Computed values

formula & system & theory & remark & result \\
\hline
non-crystalline SiO$_{2}$ with 4.1 surface OH groups per square nanometer & MoO2Cl2 adsorbed on a full inhibitor layer of pivalic acid (bound by tBuCOOH + OH* → C5H9O2* + H2O; 2.8 per nm²), 1.45 nm² cell, gas at 10 Pa & transition-state theory on optB88-vdW//r²SCAN+rVV10 & not checked against measurements; one patch of a glass that a learned potential made; the slab has a lower form; with estimated vibrations & log10 of the equilibrium fractional coverage by the intact molecule at 400 °C, ignoring reactions -8.2 \\
amorphous Si3N4 with 4.3 NH2 and 4.3 NH per nm² & tetrakis(dimethylamido)hafnium adsorbed on a full inhibitor layer of 2,2,6,6-tetramethyl-3,5-heptanedione (enol) (bound by Hthd + NH2* → C11H19O2* + NH3; 1.7 per nm²), less one molecule per cell,, 1.16 nm² cell, gas at 10 Pa & transition-state theory on r²SCAN+rVV10 & not checked against measurements; one patch of a glass that a learned potential made; the reference layer relaxed to a lower form; the slab has a lower form; with estimated vibrations & log10 of the equilibrium fractional coverage by the intact molecule at 250 °C, ignoring reactions -6.0 \\
clean W(110) & (cyclopentadienyl)tris(dimethylamido)zirconium adsorbed on a full inhibitor layer of aniline (bound by aniline → C6H6N* + ½ H2; 2.0 per nm²), less one molecule per cell,, 1.48 nm² cell, gas at 10 Pa & transition-state theory on optB88-vdW//r²SCAN+rVV10 & not checked against measurements; with estimated vibrations & log10 of the equilibrium fractional coverage by the intact molecule at 250 °C, ignoring reactions -6.2 \\